compound, symmetry, case, method, "d_NN(Sc), bulk, q = -1 [Å]", Löwdin atomic charge on Sc in the bulk (q = -1) [e]
SiC, P63mc, "scandium on the silicon sublattice at the Si core of a basal 90° Shockley partial, 4H polytype, Burgers vector 1/3⟨1-100⟩, line along ⟨11-20⟩, glide plane (0001), core structure: glide set, with the double-period reconstruction, one defect per 12.3 Å of line", r²SCAN, 2.11, 1.06